Simulation summary

Calculations on Ru2Cl3Br3 [Amm2] with rVV10 yield a density of states N(E) averaged over approximately EF ± 0.2 eV of 0.740 states/eV per atom. Calculations on ordered Si₀.₅Sn₀.₅ [C2/c] (+1% biaxial strain in the (001) plane, other dimensions held) with r2SCAN meta-GGA yield a strain energy Es of 2.504 meV per atom and a mean biaxial stress (tension positive) of 1.460 GPa.